| crystal | case | functional | remark | average ICOHP of the H-O bonds for added H coordinated to 1 O [eV] | mean ICOBI per H–O bond, added H with 1 O neighbors |
|---|---|---|---|---|---|
| bixbyite-type In2O3(111) with 3.4 HF per nm² adsorbed on the clean surface | lateral cell area of 1.78 nm² | r²SCAN+rVV10 | a rebuilt layer, which a real surface needn't reach; from a provisional projection | -9.19 | 0.77 |
| a-HfO2 (6.7 OH/nm²) with 1.7 HF/nm² adsorbed | lateral cell area of 1.20 nm² | r²SCAN+rVV10 | a rebuilt layer, which a real surface needn't reach; from a provisional projection; one patch of a glass that a learned potential made | -9.16 | 0.76 |
| HBr/anatase-TiO2(101) (coverage 0.9 nm⁻², clean starting surface) | lateral cell area of 1.16 nm² | r²SCAN+rVV10 | from a provisional projection | -9.07 | 0.73 |
| α-cristobalite SiO2(101) with 4.9 F per nm², after adsorbing 0.6 HF per nm² | 1.63 nm² cell | r²SCAN+rVV10 | a rebuilt layer, which a real surface needn't reach; from a provisional projection | -9.13 | 0.79 |